Simulation summary

With DFT (PBEsol), we obtain for monoclinic K2Sn2Se5 in C2/c an orientationally averaged effective hole mass (harmonic average) of 0.869 m_e. Calculations on orthorhombic Bi2Ga2Al2Se9 in Pbam with DFT (PBE) yield an orientationally averaged effective hole mass (harmonic average) of 1.636 m_e. With DFT (PBE), we obtain for theta-Al2O3 (+1.5% biaxial strain in the (001) plane) an orientationally averaged effective hole mass (harmonic average) of 4.746 m_e and an average in-plane normal stress (+ tensile, − compressive) of 5.783 GPa. With DFT (r2SCAN), we obtain for rhombohedral Bi2CoAlO6 in R3 (remark: doubtful) an orientationally averaged effective hole mass (harmonic average) of 1.726 m_e. Calculations on orthorhombic LaAlO3 in Imma (-3% biaxial strain in the (001) plane) with PBE+D3 yield an orientationally averaged effective hole mass (harmonic average) of 0.965 m_e. Calculations on GaAl3P2As2 in Pm (+2.4% uniaxial strain along [001], other dimensions held) with PBEsol+SOC yield an orientationally averaged effective hole mass (harmonic average) of 0.239 m_e. Calculations on monoclinic Na2ZnSiO4 in Pc (+2.4% biaxial strain in the (001) plane) with DFT (r2SCAN) (remark: doubtful) yield an orientationally averaged effective hole mass (harmonic average) of 4.516 m_e. With DFT (r2SCAN), we obtain for monoclinic ZrSiN2O in Cc (on the lattice of GeSiN2O) an orientationally averaged effective hole mass (harmonic average) of 1.154 m_e. With DFT (PBE), we obtain for wurtzstannite Cu2MnGeS4 (+3% shear strain between [001] and [100]) (remark: doubtful: the gap is so narrow that the bands may be inverted) an orientationally averaged effective hole mass (harmonic average) of 0.327 m_e. With DFT (PBEsol), we obtain for Hf3TiO8 in P4/mmm (remark: doubtful) an orientationally averaged effective hole mass (harmonic average) of 0.640 m_e. With DFT (r2SCAN), we obtain for NaSrLaTeO6 in F-43m (remark: doubtful) an orientationally averaged effective hole mass (harmonic average) of 1.313 m_e. With GLLB-SC, we obtain for SnGeN2 in Ima2 (-1.5% biaxial strain in the (001) plane) an orientationally averaged effective hole mass (harmonic average) of 0.615 m_e. With DFT (r2SCAN), we obtain for anti-CdCl2-type Cs2O (at 6 GPa) an orientationally averaged effective hole mass (harmonic average) of 1.199 m_e. With DFT (PBEsol), we obtain for Al4P3As in Pm (remark: doubtful) an orientationally averaged effective hole mass (harmonic average) of 0.330 m_e. With DFT (PBE), we obtain for trigonal Cs4WTeO6 in P3 (+2.25% shear strain between [1-100] and [11-20]) (remark: doubtful) an orientationally averaged effective hole mass (harmonic average) of 1.284 m_e. Calculations on Sr2HfTiO6 in P4/mmm (+4.5% biaxial strain in the (110) plane) with DFT (PBEsol) yield an orientationally averaged effective hole mass (harmonic average) of 1.370 m_e and an average in-plane normal stress (+ tensile, − compressive) of 14.16 GPa.